Crystal & Symmetry & System & Functional & Remark & ²⁷Al isotropic hyperfine coupling constant [MHz] & Axial hyperfine coupling constant b of ²⁷Al with A∥ = a + 2b [MHz] \\
\hline
alpha-alumina & R-3c, #167 & complex of an interstitial H atom and a missing O atom (H_i–V_O), charge 0, spin 1/2, about C1 symmetry, nucleus: Al with 5 O at 1.85 to 2.07 Å, 2.72 Å from the atom with the most spin & HSE & this charge is never the stable one; the isotropic part lacks core polarization & 323 & 17.1 \\
w-aluminum nitride & - & C-on-Al substitution (CAl), charge +2, spin 1/2, about Cs symmetry, nucleus: Al with 4 N at 1.86 to 1.88 Å, 1.88 Å from the atom with the most spin, mean of 2 alike & HSE & the isotropic part lacks core polarization & -28.9 & 1.25 \\